Calculated properties

r2SCAN predicts that a silicon-on-nitrogen antisite complexed with a titanium-for-silicon substitution in β-trisilicon tetranitride (in its lowest form at each charge) (remark: the spin is unsure; its two charges lie on unlike sites or axes; not checked against measurements) has a transition level above valence band (+2/+1) of 1.04 eV, a pressure coefficient of the transition level's height above the valence band (+2/+1) of 93 meV/GPa and a pressure coefficient of the transition level's depth below the conduction band (+2/+1) of -79 meV/GPa. DD-RSH-CAM gives a phosphorus-for-oxygen substitution in wurtzite zinc monoxide (space group P63mc) (remark: an unsure finite-size correction; the host's gap may be too wide; this method missed its lab check) a transition level above valence band (+7/+5) of 0.83 eV and a transition level below conduction band (+7/+5) of 3.12 eV. HSEsol gives a substitutional osmium atom in diamond-cubic germanium (in its lowest form at each charge) (remark: one charge would lose its carrier to a band) a transition level above valence band (0/-1) of 0.79 eV, a pressure coefficient of the transition level's height above the valence band (0/-1) of 10 meV/GPa and a pressure coefficient of the transition level's depth below the conduction band (0/-1) of 39 meV/GPa. DD-r²SCAN predicts that an yttrium-for-zirconium substitution complexed with hydrogen in an interstitial position in ordered Hf0.5Zr0.5O2 (space group Pc) (net spin 1 μB at charge +1 and 0 μB at charge 0, in a metastable form at charge 0) (remark: the same atoms are lower as another defect; the host itself traps this carrier about as well) has a transition level above valence band (+1/0) of 0.89 eV and a transition level below conduction band (+1/0) of 5.44 eV.